Simulation summary

PET-OMat-S (machine-learned potential) predicts that Ba₃PtAu₂Sb₃ (R32) has a modulus of rigidity (Hill average) of 21.44 GPa, a Young's modulus (Voigt–Reuss–Hill average) of 56.27 GPa, a c11 of 95.08 GPa, a c12 of 49.49 GPa, a c13 of 27.04 GPa and a c33 of 67.19 GPa. rVV10 predicts that ScSiSe₃ (R-3) has a modulus of rigidity (Hill average) of 19.01 GPa, a Young's modulus (Voigt–Reuss–Hill average) of 47.87 GPa, a c11 of 98.26 GPa, a c12 of 24.97 GPa, a c13 of 12.56 GPa and a c33 of 37.58 GPa. MACE-MPA-0 (machine-learned potential) gives RbMgCuSe2 (Cmme) a modulus of rigidity (Hill average) of 6.81 GPa, a Young's modulus (Voigt–Reuss–Hill average) of 17.98 GPa, a Poisson's ratio (Voigt–Reuss–Hill average) of 0.319, an isotropic aggregate VP of 2.583 km s⁻¹, a transverse wave speed cT in a polycrystalline solid of 1.332 km s⁻¹ and a Debye temperature ΘD from the average sound velocity of 145.1 K. PET-OMAD-S (machine-learned potential) predicts that Cs₂MgI₂Br₂ (I4/mmm) has a modulus of rigidity (Hill average) of 5.26 GPa, a Young's modulus (Voigt–Reuss–Hill average) of 14.07 GPa, a c11 of 29.74 GPa, a c12 of 10.68 GPa, a c13 of 6.55 GPa and a c33 of 24.45 GPa. rVV10 predicts that PdO₂ (R-3m) has a modulus of rigidity (Hill average) of 39.89 GPa, a Young's modulus (Voigt–Reuss–Hill average) of 102.3 GPa, a c11 of 278.5 GPa, a c12 of 80.92 GPa and a c13 of 33.79 GPa. GFN1-xTB (tight binding) predicts that Al5P2SbAs2 (C2) has a modulus of rigidity (Hill average) of 30.97 GPa, a Young's modulus (Voigt–Reuss–Hill average) of 80.99 GPa, a highest Γ-point phonon frequency of the simulation cell of 416.1 1/cm, a Poisson's ratio (Voigt–Reuss–Hill average) of 0.307, a Vickers hardness predicted by an empirical model of 4.676 GPa and an isotropic aggregate VP of 5.615 km s⁻¹. PET-OMat-S (machine-learned potential) gives RuGa₂Al₆ (P-62m) a modulus of rigidity (Hill average) of 35.47 GPa, a Young's modulus (Voigt–Reuss–Hill average) of 93.51 GPa, a c11 of 151.7 GPa, a c12 of 65.63 GPa, a c13 of 66.02 GPa and a c33 of 94.98 GPa. PET-OMAD-S (machine-learned potential) predicts that Mg₂AuRh (P4/mmm) has a modulus of rigidity (Hill average) of 35.15 GPa, a Young's modulus (Voigt–Reuss–Hill average) of 95.17 GPa, a c11 of 175.0 GPa, a c12 of 48.46 GPa, a c13 of 103.7 GPa and a c33 of 114.1 GPa. PET-OMat-S+D3(BJ) (machine-learned potential) gives In₃PAs₂ (Pmm2) a modulus of rigidity (Hill average) of 26.99 GPa, a Young's modulus (Voigt–Reuss–Hill average) of 69.88 GPa, a Poisson's ratio (Voigt–Reuss–Hill average) of 0.295, a Vickers hardness predicted by an empirical model of 4.075 GPa, an isotropic aggregate VP of 4.191 km s⁻¹ and a transverse wave speed cT in a polycrystalline solid of 2.261 km s⁻¹. PET-OMat-S (machine-learned potential) gives Y₄Ru₃Pd (P4/mmm) a modulus of rigidity (Hill average) of 39.31 GPa, a Young's modulus (Voigt–Reuss–Hill average) of 104.8 GPa, a c11 of 155.2 GPa, a c12 of 87.90 GPa, a c13 of 71.59 GPa and a c33 of 169.4 GPa. Stillinger-Weber (force field) predicts that Cd2ZnS2Te (P3m1) has a modulus of rigidity (Hill average) of 32.76 GPa, a Young's modulus (Voigt–Reuss–Hill average) of 84.72 GPa, a c11 of 120.9 GPa, a c12 of 51.21 GPa, a c13 of 40.37 GPa and a c33 of 110.6 GPa. PET-OMAD-S (machine-learned potential) gives VAl (Cmmm) (remark: doubtful: it relaxed to a cell whose proportions differ from the given one's by over 8%) a modulus of rigidity (Hill average) of 53.52 GPa, a Young's modulus (Voigt–Reuss–Hill average) of 143.0 GPa, a Poisson's ratio (Voigt–Reuss–Hill average) of 0.336, an isotropic aggregate VP of 6.805 km s⁻¹, a transverse wave speed cT in a polycrystalline solid of 3.383 km s⁻¹ and a Debye temperature ΘD from the average sound velocity of 470.8 K. PET-OMAD-S (machine-learned potential) gives Sc₃In₂GaN₆ (P2/m) a modulus of rigidity (Hill average) of 121.2 GPa, a Young's modulus (Voigt–Reuss–Hill average) of 300.4 GPa, a Poisson's ratio (Voigt–Reuss–Hill average) of 0.239, an isotropic aggregate VP of 7.494 km s⁻¹, a transverse wave speed cT in a polycrystalline solid of 4.389 km s⁻¹ and a Debye temperature ΘD from the average sound velocity of 643.9 K. PET-MAD-S 1.6 (machine-learned potential) predicts that Pd₅Pb (C2/m) has a modulus of rigidity (Hill average) of 35.57 GPa, a Young's modulus (Voigt–Reuss–Hill average) of 98.43 GPa, a Poisson's ratio (Voigt–Reuss–Hill average) of 0.384, an isotropic aggregate VP of 3.866 km s⁻¹, a transverse wave speed cT in a polycrystalline solid of 1.679 km s⁻¹ and a Debye temperature ΘD from the average sound velocity of 223.1 K. GGA-PBEsol gives NaLiCd₂I₆ (Cm) a modulus of rigidity (Hill average) of 5.00 GPa, a Young's modulus (Voigt–Reuss–Hill average) of 13.39 GPa, a Poisson's ratio (Voigt–Reuss–Hill average) of 0.340, an isotropic aggregate VP of 2.119 km s⁻¹ and a transverse wave speed cT in a polycrystalline solid of 1.043 km s⁻¹. PET-OMAD-S (machine-learned potential) predicts that Ba2Cu2SSe2 (C2/m) has a modulus of rigidity (Hill average) of 24.13 GPa, a Young's modulus (Voigt–Reuss–Hill average) of 62.23 GPa, a Poisson's ratio (Voigt–Reuss–Hill average) of 0.289, an isotropic aggregate VP of 3.695 km s⁻¹, a transverse wave speed cT in a polycrystalline solid of 2.013 km s⁻¹ and a Debye temperature ΘD from the average sound velocity of 233.1 K.